DFT results

crystal  system  functional  remark  relative energy (rutile = 0) [meV per formula unit]
α-PbO2-type TiO2 with 1 Zn for Ti and 2 Ta for Ti in 16 formula units  lowest arrangement found, stress-free  r²SCAN+rVV10  this method missed its lab check; the rutile cell can't hold a distortion that may lower it; these methods wrongly put other TiO2 phases below rutile; the α-PbO2-type cell's phonons weren't tested  -27.0
anatase TiO<sub>2</sub> supercell of 12 formula units with 1 Ti replaced by Sr and 1 O vacancy  lowest in energy of the arrangements tried, cell shape and volume relaxed  HSE06 on r²SCAN+rVV10 geometries  the same calculation in r2SCAN+rVV10 missed its lab check; the rutile cell is probably only metastable; the rutile cell is partly reconstructed; the rutile cell can't hold a distortion that may lower it; the anatase cell is partly reconstructed; these methods wrongly put other TiO2 phases below rutile  -81.8
(Sc, W) co-doped anatase TiO<sub>2</sub> (2 Sc_Ti + 1 W_Ti in 16 f.u.)  lowest in energy of the arrangements tried, cell shape and volume relaxed  PBEsol  the same calculation in r2SCAN+rVV10 missed its lab check; the rutile cell can't hold a distortion that may lower it; these methods wrongly put other TiO2 phases below rutile  -51.0
(Zn, Ta) co-doped TiO<sub>2</sub> in the α-PbO<sub>2</sub> structure (2 Zn and 4 Ta on Ti sites per 12 f.u.)  lowest in energy of the arrangements tried, cell shape and volume relaxed  LDA  the same calculation in r2SCAN+rVV10 missed its lab check; these methods wrongly put other TiO2 phases below rutile; the α-PbO2-type cell's phonons weren't tested  -20.7
anatase TiO2 with 4 V for Ti and 1 Ti vacancy in 12 formula units  lowest arrangement found, stress-free  PBEsol  the same calculation in r2SCAN+rVV10 missed its lab check; these methods wrongly put other TiO2 phases below rutile  -49.1
(La, W) co-doped TiO<sub>2</sub> in the α-PbO<sub>2</sub> structure (2 La and 1 W on Ti sites per 16 f.u.)  lowest in energy of the arrangements tried, cell shape and volume relaxed  HSE06 on r²SCAN+rVV10 geometries  the same calculation in r2SCAN+rVV10 missed its lab check; the rutile cell is partly reconstructed; the rutile cell can't hold a distortion that may lower it; the α-PbO2-type cell is partly reconstructed; these methods wrongly put other TiO2 phases below rutile; the α-PbO2-type cell's phonons weren't tested  -83.7
α-PbO2-type TiO2 with 2 Ga for Ti and 1 Mo for Ti in 16 formula units  lowest arrangement found, stress-free  HSE06 on r²SCAN+rVV10 geometries  the same calculation in r2SCAN+rVV10 missed its lab check; these methods wrongly put other TiO2 phases below rutile; the α-PbO2-type cell's phonons weren't tested  -4.4